Computed values

| Compound | Symmetry | Functional | Remark | Net moment [μB per atom] |
|---|---|---|---|---|
| RhS3V | No. 14 | r2SCAN+rVV10 | - | 0.00 |
| IrLuO4 | No. 36 | DFT (r2SCAN) | the magnetic order is undecided | 0.00 |
| Fe3O3(OH)3·H2O | No. 1 | r2SCAN+U+rVV10 | - | 0.00 |
| GaNbV2 | No. 225 | DFT (r2SCAN) | - | 0.00 |
| CoLa2O6Sr | No. 10 | r2SCAN+U | - | 0.00 |
| O2TeZn3 | No. 6 | r2SCAN+rVV10 | - | 0.00 |
| AlAs3Mn3 | No. 20 | DFT (r2SCAN) | - | 0.14 |
| TcN | Im-3 | DFT (r2SCAN) | - | 0.00 |
| Ga2GeO8SiSr | No. 2 | DFT (r2SCAN) | - | 0.00 |
| AuCsKPb3RbSn | No. 31 | r2SCAN+rVV10 | - | 0.00 |
| GeS2 | Pnma | r2SCAN+rVV10 | - | 0.00 |
| CoCrGaMnN4 | No. 156 | DFT (r2SCAN) | the magnetic order is undecided | 0.48 |